crystal; space group; functional; net magnetic moment [μB per atom]
Rb2AgBr3; No. 62; HSEsol; 0.00
Fe3F8; No. 38; r2SCAN+U; 0.00
diantimony tetroxide (SbO2); No. 136; DFT (r2SCAN); 0.00
Bi2IBr; No. 12; r2SCAN+D4; 0.00
Sc2Pt3Zn; No. 129; DFT (r2SCAN); 0.00
Cd(NH2)I; Pmma; optB86b-vdW; 0.00
aluminum arsenite (AlAsO3); No. 148; r2SCAN+rVV10; 0.00
AgScTe2; No. 156; hybrid DFT (HSE06); 0.00
Ac2NiMnO6; No. 123; r2SCAN+U; 0.50
CaMgCoH5; No. 129; DFT (r2SCAN); 0.00
Na2SiN2; No. 72; HSEsol; 0.00
manganese(II) pyroarsenate (Mn2As2O7); No. 5; DFT (PBE); 0.00
KNiCoF6; Pmmm; r2SCAN+U; 0.00
rhombohedral yttrium oxyfluoride; -; DFT (PBE); 0.00
PtGaSi; F-43m; DFT (PBE); 0.00
nickel trifluoride (NiF3); No. 2; r2SCAN+U; 0.25